We ran HSE06 on H_i near the SiO2/Si0.75Ge0.25(001) interface, Si0.75Ge0.25 strained to Si (1.0 Å into the amorphous SiO2 from interface 2, bonded to 1 O at charge +1, bonded to 1 Si at charge -1) (remark: one site in one model) and found that its net spin magnetic moment in charge state +1 is 0.00 μ_B, its closest-neighbor bond length of the H atom, to O, charge state +1 is 0.997 Å and its atomic charge of H in the intrinsic atomic orbital basis, charge state +1 is 0.41 e.
We ran HSE06-D3(BJ) on r²SCAN+rVV10 geometries on atomic sulfur (one atom) on a freestanding monolayer h-BN nanosheet with a single B-site vacancy (at the transition state for passing through) and found that its M_tot (spin) is 1 μ_B and its calculated Γ-point energy gap E_g in a supercell with 71 sheet atoms is 2.10 eV.